DFT results

monoclinic BaGa2O(AsO4)2 (C2) / r2SCAN+U / calculated VBM–CBM gap: 3.25 eV